Calculated properties

HSE06 hybrid DFT gives the tungsten germanide WGe<sub>2</sub> [I4/mmm, tetragonal] ([110] axis strained uniaxially by +1%) (remark: without LO-TO splitting) a highest optical phonon frequency at Γ of 283 cm⁻¹. DFT (PBEsol) predicts that the francium osmium fluoride FrOsF<sub>6</sub> [R-3, rhombohedral] (remark: without LO-TO splitting) has a highest optical phonon frequency at Γ of 663 cm⁻¹. r2SCAN meta-GGA gives the potassium vanadium oxide K<sub>3</sub>VO<sub>4</sub> [I-42m, tetragonal] (+1% equibiaxial strain in (001)) (remark: without LO-TO splitting) a highest optical phonon frequency at Γ of 828 cm⁻¹. DFT (PBEsol) predicts that KCuF2 [R-3m] (remark: without LO-TO splitting) has a highest optical phonon frequency at Γ of 605 cm⁻¹. r2SCAN meta-GGA gives the strontium niobium oxide SrNb<sub>2</sub>O<sub>6</sub> [C2/m, monoclinic] (remark: without LO-TO splitting) a highest optical phonon frequency at Γ of 858 cm⁻¹. MACE-MPA-0 (machine-learned potential) gives the barium silver tin sulfide BaAg<sub>2</sub>SnS<sub>4</sub> [I222, orthorhombic] (-3.6% strain along the [010] axis, no transverse cell relaxation) (remark: without LO-TO splitting) a highest optical phonon frequency at Γ of 330 cm⁻¹. DFT (PBEsol) gives Y2TiNiCu2Al3 [Amm2] (remark: without LO-TO splitting) a highest optical phonon frequency at Γ of 333 cm⁻¹. HSE12s predicts that ZrPdIn [P63/mmc] (remark: without LO-TO splitting) has a highest optical phonon frequency at Γ of 247 cm⁻¹. PET-OMat-S (machine-learned potential) gives the indium gallium aluminum nitride InGaAlN<sub>3</sub> [P3m1, trigonal] (remark: without LO-TO splitting) a highest optical phonon frequency at Γ of 725 cm⁻¹. DFT (PBEsol) predicts that BaSrAl2Ga2O8 [P-3] (+1% biaxial strain in the (0001) plane) (remark: without LO-TO splitting) has a highest optical phonon frequency at Γ of 895 cm⁻¹. DFT (PBEsol) predicts that ordered Rb<sub>1.5</sub>K<sub>0.5</sub>Te [P-4m2, tetragonal] (remark: without LO-TO splitting) has a highest optical phonon frequency at Γ of 106 cm⁻¹. PET-OMAD-S (machine-learned potential) predicts that CaAl2As2 [R-3m] (remark: without LO-TO splitting) has a highest optical phonon frequency at Γ of 409 cm⁻¹.